DFT results

[DFT-PBEsol] CdNbNi2 (space group P4/mmm) (remark: doubtful): mean Fermi velocity ⟨vF⟩ = 3.793 10⁵ m/s
[DFT-r2SCAN] CaAgYZn (space group P4mm, No. 99): mean Fermi velocity ⟨vF⟩ = 4.272 10⁵ m/s, intraband plasma frequency ωp (isotropic average) = 3.852 eV, ωp (basal plane) = 4.110 eV, ħω_p,c = 3.275 eV, mean ρ0 × λ over crystal directions = 16.30 10⁻¹⁶ Ω m², ρλ perpendicular to the c-axis = 14.70 10⁻¹⁶ Ω m²
[DFT-PBEsol] LaGa2Sb (space group P4/mmm, No. 123) (remark: doubtful): mean Fermi velocity ⟨vF⟩ = 5.901 10⁵ m/s
[DFT-HSE06] α-Ta2C (space group P-3m1), +1.2% shear strain between [11-20] and [1-100] (remark: doubtful): mean Fermi velocity ⟨vF⟩ = 4.656 10⁵ m/s